Computed values

- the reaction Mo((CH3)3CN)2(N(CH3)2)2* → Mo((CH3)3CN)2(CH3NCH2)(N(CH3)2)* + H* on Mo(110) precovered with 5.7 CH3 per nm², 1.75 nm² cell: rev-vdW-DF2 (remark: this method missed its lab check on clean surfaces' barriers; getting through the layer probably has a higher barrier; it binds differently on the clean surface) energy of the transition state less that on the clean surface, both relative to the gas 4.37 eV
- wurtzite GaN in P63mc, Fe_Ga–N_i complex, charge +1, spin 5/2, about C1 symmetry, nucleus: Ga with 4 N at 1.90 to 2.01 Å, 3.47 Å from the atom with the most spin: r2SCAN on HSE06 geometries (remark: a state with opposed spins is lower; not HSE06's ground state; the isotropic part lacks core polarization; in a test radical the isotropic part was over 25% off the all-electron value) isotropic ⁶⁹Ga hyperfine coupling a 26.6 MHz, axial ⁶⁹Ga hyperfine coupling b (A∥ = a + 2b) 4.76 MHz
- surface decomposition of CH3CNCH3* to CH3NCCH2* + H* on the Al termination of Ni2Al3(10-11): harmonic transition-state theory on rev-vdW-DF2 (remark: this method missed its lab check on barriers) log10 of the forward rate constant in s⁻¹ (200 °C) 2.2, log10 of the forward rate constant in s⁻¹ (300 °C) 4.1, log10 of the forward rate constant in s⁻¹ (400 °C) 5.5, log10 of the backward rate constant in s⁻¹ (300 °C, per site at unit coverages) 1.5
- Ge in Fd-3m, cleavage along a (100) plane doped with Si at Ge sites, 1.55 Si per nm² or 1 per 4 primitive cells of the plane, neutral cell, cut between atomic planes 1.42 Å apart: HSE06 on r2SCAN geometries (remark: not checked against measurements; the clean faces are a reconstruction, which may need heat to form) change in the relaxed work of separation per Si atom (its segregation energy from the crystal to the new surface, negative if it embrittles) 0.25 eV, relative change in the relaxed work of separation (from the pure crystal's) 3.0 %, relaxed work of separation (both faces together) 2.11 J/m²
- alpha-quartz GeO2 in P3121, V_Ge–V_O complex, charge +1, spin 1/2, about C1 symmetry, nucleus: Ge with 4 O at 1.74 to 1.75 Å, 4.42 Å from the atom with the most spin: PBEsol on HSE06 geometries quadrupole coupling eQVzz/h of ⁷³Ge 5.86 MHz, net spin on the atom (in its Voronoi cell) 0.000 electrons
- monoclinic HfO2 in P21/c, Si on Hf's site next to interstitial H, net spin 0 μB at charge +1 and 1 μB at charge 0: HSE06 (remark: one charge is never the lowest (negative U); such values missed their lab check) relaxation energy (charge +1, from the geometry of charge 0) 2.96 eV
- H2(ads) → 2 H(ads) on Ru(0001) covered with 6.9 CH3 nm⁻², 1.02 nm² cell: optB88-vdW//rev-vdW-DF2 (remark: not checked against measurements) reaction energy (each species adsorbed separately) -0.26 eV
- Al(CH3CH(CH2)CH3)2Cp adsorbed on Al/Cu-terminated θ-CuAl2(101): rev-vdW-DF2 zero-point energy change on adsorption -0.02 eV, net Bader charge on the adsorbate -0.28 e, work function change on adsorption (one adsorbate per 1.88 nm²) -0.20 eV, highest harmonic wavenumber of the adsorbate 3138 cm-1
- the aqueous conversion of [TeOF(OH)2]⁻ (seesaw, singlet) to [TeO2F]⁻ (trigonal pyramidal, singlet), balanced by liquid water: r2SCAN-D4/SMD//B3LYP-D4 with no outer waters (remark: not checked against measurements) standard Gibbs energy change at 25 °C 12.4 kJ/mol
- H_i close to the Ge(001)–HfO2 boundary, 1.2 Å into the Ge from interface 2, the lower (001) face of Ge against HfO2, bonded to 1 O at charge +1, bonded to 1 O at charge -1: r²SCAN (remark: one site in one model; shallow levels aren't counted; its depth differs with its charge) stable charge across the gap of Ge 1 e
- amorphous ternary oxide containing gallium and zinc in a mole ratio of 2 to 1, Ga atom (bonded to 4 O; to 5 O without the defect; 3.35 Å from the defect) at interstitial H (charge +1; as a hydroxyl; nearest metals Ga at 2.3 Å, Ga at 2.4 Å, Ga at 2.6 Å, Ga at 3.3 Å and Ga at 3.3 Å): r²SCAN (remark: such values missed their lab check; a learned potential made the glass; the sign means little, as η is near 1) quadrupole coupling C_Q of ⁷¹Ga -19.6 MHz, field-gradient asymmetry η 0.95
- tetragonal MoSi2(110) ∥ Ru(0001) coincidence interface with Cl on an Si site, one solute atom per 1.24 nm², matched at 7:19 surface cells, rotated by 4.2°, Ru strained by 1.6% and 1.3%: r²SCAN (remark: not checked against measurements; an idealized interface, with no sites tried inside the Ru; the conductor would break within itself first) free-surface segregation energy from a substitutional site in bulk MoSi2 (negative if bound) (solute on the MoSi2 fracture surface) -5.04 eV
- SiH2CH3 adsorbed on Si-terminated CoSi2(111) precovered with 1.8 PF3 per nm², 1.12 nm² cell: optB88-vdW//rev-vdW-DF2 (remark: the same calculation in rev-vdW-DF2 missed its lab check on clean surfaces) formation energy (against CH4(g), SiH4(g) and H2(g)) -0.51 eV, change in adsorption energy from the clean surface (positive if weaker) 0.07 eV
- a single W adatom on Ir(111) under 1.5% of biaxial compression: PBEsol (remark: not checked against measurements) hopping diffusion barrier in the easiest direction 0.646 eV
- Pt in Fm-3m, Pt-site Ni at the (111) ISF: r²SCAN (remark: not checked against measurements) segregation energy (on the site nearest the fault plane, negative if bound) 0.059 eV, segregation energy (on the lowest site near the fault, negative if bound) -0.036 eV
- α-quartz SiO2 in P3221, C on Si's site next to interstitial K, charge 0, spin 1/2, about C1 symmetry, nucleus: O with 1 C at 1.37 Å, 1 Si at 1.64 Å and 1 K at 2.48 Å, 1.37 Å from the atom with the most spin: DD-PBE0 on HSE06 geometries isotropic ¹⁷O hyperfine coupling a -13.7 MHz, axial ¹⁷O hyperfine coupling b (A∥ = a + 2b) -16.3 MHz, quadrupole coupling eQVzz/h of ¹⁷O -9.37 MHz, net spin on the atom (in its Voronoi cell) 0.082 electrons
- Cu diffusion along the coincidence interface of Rh(111) with O-terminated α-quartz SiO2(0001), matched at 13:4 surface cells, rotated by 13.9°, SiO2 strained by -1.5% and -1.5%: PBEsol (remark: the same calculation in r2SCAN missed its lab check; an idealized interface) migration barrier of the pair of substitutional Cu and a vacancy on Rh sites (along [-101]) 2.44 eV, migration barrier of the pair of substitutional Cu and a vacancy on Rh sites (along [1-21]) 2.44 eV, migration barrier of the Cu interstitial or interstitialcy (along [-101]) 1.24 eV, migration barrier of the Cu interstitial or interstitialcy (along [1-21]) 1.24 eV
- amorphous In-Zn oxide (In:Zn = 1:1), hydroxyl's O at an O vacancy holding two H (charge +2): HSE06 ΔSCF on r2SCAN geometries (remark: a learned potential made the glass; without the cell's charged background, about 0.2 eV higher per unit of positive charge; some sites aren't minima in HSE06; some sites include a lasting rearrangement of the glass) core-level O 1s binding-energy shift (relative to its element's mean in the defect-free film, mean over 7 sites) 1.53 eV, core-level O 1s binding-energy shift (relative to its element's mean in the defect-free film, lowest of 7 sites) 1.35 eV, core-level O 1s binding-energy shift (relative to its element's mean in the defect-free film, highest of 7 sites) 1.92 eV
- amorphous indium gallium zinc oxide with an atomic ratio of In:Ga:Zn = 1:1:4, O atom (bonded to 1 Ga and 3 Zn; 3.51 Å from the defect) at interstitial H (charge -1; as H on metal; nearest metals Zn at 1.8 Å, Ga at 1.8 Å, Zn at 2.2 Å, Zn at 2.5 Å and Zn at 2.7 Å): r²SCAN (remark: not checked against measurements; a learned potential made the glass; usually not the lowest form at this charge; without the cell's charged background, about 0.2 eV higher per unit of positive charge; with the core hole its sign may differ) initial-state O 1s binding-energy shift (relative to its element's mean in the defect-free film) 0.00 eV, initial-state O 1s binding-energy shift (relative to the same atom without the defect) 0.00 eV
- bare (111)-oriented copper surface, Cl atom (in Cl4W; bonded to W, and to Cu of the surface; one of 3 alike) of the adsorbed product of the step WCl5 → WCl4* + Cl*, coverage 1.14 per nm²: PBEsol ΔSCF on r2SCAN+rVV10 geometries (remark: not checked against measurements; may be in another magnetic state; the product may have lower forms) core-level Cl 2p3/2 binding-energy shift (relative to Cl bonded to H in gaseous HCl, after adding the adsorbate-free surface's work function) -3.99 eV
- alpha-Al2O3, F_O–Mg_Al complex, charge -1, spin 1/2, about C1 symmetry, nucleus: Al with 5 O at 1.83 to 2.04 Å, with the most spin: HSE06 (remark: this charge is never the stable one; the isotropic part lacks core polarization) principal ²⁷Al hyperfine value (smallest in size) 778 MHz, principal ²⁷Al hyperfine value (middle in size) 779 MHz, principal ²⁷Al hyperfine value (largest in size) 863 MHz
- a free-standing (001) film of 6 cation layers cut from polar orthorhombic (Pca21) ZrO2, polar axis c, 1×2 cell, with 2 × (OH⁻ added on the positive face and H⁺ added on the negative face), doped with 1 Y for Zr and 1 interstitial H per 53 Å² cell, dopants in the outermost cation layer at the polarization's positive face: one-shot HSE06 on r2SCAN+rVV10 orbitals and geometries (remark: the same calculation in r2SCAN+rVV10 missed its lab check; includes a lasting rearrangement of the host) segregation energy from the film's middle (negative if favorable) -0.888 eV per Y
- homogeneous gas reaction in which MoHCl4 and BH3 swap ligands to yield MoH2Cl3 and BH2Cl: CCSD(T)//ωB97X-D3(BJ) (remark: not checked against measurements) reaction enthalpy at 298 K -54.1 kJ/mol
- amorphous Al2O3 between W(110) electrodes with 6.2 more O per nm², W atom (bonded to 2 O at 2.02 to 2.10 Å and 7 W at 2.67 to 3.20 Å; bonded to the added O; in the electrode's outer plane) at interstitial O (1.3 Å outside the electrode's outer plane) in a stack: r2SCAN ΔSCF (remark: atoms' shifts narrowly missed their lab check; one small model of the interface; the stack has a lower, rebuilt form) core-level W 4f binding-energy shift (relative to the same atom without the defect) 0.58 eV